First-principles data

At the HSE06 level, Hg4Mg2Se5Te (Cm) shows a ΔH_f of -0.64 eV atom⁻¹. According to r2SCAN, Ir3Mo (P63/mmc) has a ΔH_f of -0.35 eV atom⁻¹. According to PBEsol, ordered Ge0.8Si0.2 (C2/m) has a ΔH_f of 0.01 eV atom⁻¹. At the mBEEF level, AgCa2Pt3 (R-3m) shows a ΔH_f of -0.83 eV atom⁻¹. According to optPBE-vdW, Ag2PbS3SeSi (P1) has a ΔH_f of -0.48 eV atom⁻¹. According to r2SCAN+SOC, Ba2In3Mg (Cm) (remark: doubtful: it includes the strain energy of another functional's geometry) has a ΔH_f of -0.55 eV atom⁻¹. According to r2SCAN+SOC, Sn2Ta (I4/mcm) has a ΔH_f of 0.04 eV atom⁻¹. At the PBEsol level, Co2FeSb (I4/mmm) shows a ΔH_f of 0.03 eV atom⁻¹. According to LDA, Ta3Te (Pm-3n) has a ΔH_f of 0.02 eV atom⁻¹. At the TPSS level, Sc3Si (Pm-3m) shows a ΔH_f of -0.37 eV atom⁻¹. According to rSCAN, HfS3Se3Sn2 (P3m1) (remark: doubtful: it includes the strain energy of another functional's geometry) has a ΔH_f of -0.85 eV atom⁻¹. At the r2SCAN level, BaFe2N6Sr (Fm-3m) (remark: doubtful) shows a ΔH_f of 0.20 eV atom⁻¹. According to rSCAN, MgPb2Se4Sn (Pm) (remark: doubtful: it includes the strain energy of another functional's geometry) has a ΔH_f of -0.69 eV atom⁻¹. At the PET-OMAD-S (machine-learned potential) level, Al2LiPt (Fm-3m) shows a ΔH_f of -0.82 eV atom⁻¹. According to PET-OMat-S (machine-learned potential), CsLiSe (P4/nmm) has a ΔH_f of -1.19 eV atom⁻¹. At the optB88-vdW level, Ca4Cd3Si4Zn (Imm2) (remark: doubtful: it includes the strain energy of another functional's geometry) shows a ΔH_f of -0.40 eV atom⁻¹. At the PET-MAD-S 1.6 (machine-learned potential) level, Hf2MoN6Ti3 (P-3m1) shows a ΔH_f of -1.66 eV atom⁻¹. At the r2SCAN level, BaGa3Mg (I-4m2) shows a ΔH_f of -0.45 eV atom⁻¹. According to PET-OMat-S (machine-learned potential), Al2CdS4 (P-42m) has a ΔH_f of -0.96 eV atom⁻¹. At the RPA@r2SCAN level, CaKNaSn (F-43m) shows a ΔH_f of -0.32 eV atom⁻¹. According to PBEsol, CsRbLi2Te2 (P4mm) has a ΔH_f of -1.07 eV atom⁻¹. According to HSE06, In2Al4P3As3 (P3m1) has a ΔH_f of -0.54 eV atom⁻¹. At the LDA level, AgRh2Sc (P4/mmm) shows a ΔH_f of -0.46 eV atom⁻¹. At the PET-MAD-S 1.6 (machine-learned potential) level, CsLiPdH2 (I4mm) shows a ΔH_f of -0.21 eV atom⁻¹.